First-principles data

1. defect complex V_O + 2 H near the heterointerface of an amorphous Al2O3 film on amorphous InGaZn4O7, 1.0 Å into the amorphous InGaZn4O7 from interface 1: TASK (remark: one site in one model; shallow levels aren't counted; the passivant doesn't stay bonded at the defect) q(E_F = E_VBM), a-InGaZn4O7 4 e, stable charge state with the Fermi level at the conduction band minimum of a-InGaZn4O7 0.00 e
2. near-interfacial V_O in an amorphous HfO2/InGaZn4O7 bilayer, both layers amorphous, 5.1 Å into the amorphous InGaZn4O7 from interface 2, at a site bonded to 2 Ga + 2 Zn: TASK (remark: one site in one model; shallow levels aren't counted; the defect moves or rebonds away from this site; a lower structure may be missing) q(E_F = E_VBM), a-InGaZn4O7 2 e, stable charge state with the Fermi level at the conduction band minimum of a-InGaZn4O7 0.00 e